First-principles data

Crystal & Space group & Case & Theory & Remark & Result \\
\hline
CuSi2BS6 & I-42d & - & r2SCAN+rVV10 & - & E_f -0.6 eV/atom \\
GdYCu2O4 & R-3m & temperature: 300 & Boltzmann equation in the hybrid HSE06 & without scattering by spins & mean phonon thermal conductivity at 300 K from Boltzmann transport with the HSE06 hybrid functional 22.08 W/(m K); smallest principal value of the lattice thermal conductivity tensor at 300 K (HSE06) 17.1 W/(m K); ratio of κ_L along the most conductive direction to that along the least conductive at 300 K (Boltzmann transport, HSE06) 1.87 \\